CuNiF6 (0001) [R-3], same orientation, cut at a different position / r²SCAN+U+rVV10 (remark: may be polar) / surface formation energy: 1.21 J/m^2
chalcopyrite CuBSe2, As-on-Se substitution (AsSe) / the study of a defect (r²SCAN, along one configuration coordinate) / acceptor emission bandwidth at RT: 0.16 eV
KScPt3 [P4mm] / r²SCAN+rVV10 / ΔEf: -0.82 eV per atom
CsB2C4N [C2/c] / r²SCAN+rVV10 / ρ_calc: 3.09 g/cm³ / formation energy with respect to competing phases: -9 meV atom⁻¹ / atomisation energy per atom: 6.62 eV per atom
Mg6Zn14MoTe3O32 [C2] / HSE06 hybrid DFT / ΔEf: -1.74 eV per atom
Cs2InBTe5 [Cc] / r²SCAN+rVV10 / rigidity modulus: 7 GPa / elastic modulus (E): 18 GPa
PbLa2O4 [Fd-3m] / r2SCAN meta-GGA / ρ_calc: 6.60 g/cm³ / formation energy with respect to competing phases: 160 meV atom⁻¹ / atomisation energy per atom: 5.98 eV per atom
YCuTh2O5Se [P4/nmm] / the study of doping limits (r²SCAN, against HSE06's band edges) / p-type doping limit above the VBM: 0.21 eV
chalcopyrite ZnGeP2 [I-42d], neutral Zn vacancy / r2SCAN meta-GGA / ΔM_tot per vacancy: 0.00 μB
BiZr8Te15 [Pm] / r2SCAN meta-GGA / ρ_calc: 6.13 g/cm³ / formation energy with respect to competing phases: 28 meV atom⁻¹ / atomisation energy per atom: 4.41 eV per atom / electronic DOS g(EF): 0.17 per eV per atom
CaCo4B [P6/mmm] / r2SCAN meta-GGA / ρ_calc: 6.30 g/cm³ / formation energy with respect to competing phases: 118 meV atom⁻¹ / atomisation energy per atom: 4.57 eV per atom / electronic DOS g(EF): 1.06 per eV per atom
Cu3SCl2 [Imm2] / r2SCAN meta-GGA / atomic volume: 18.9 Å^3/atom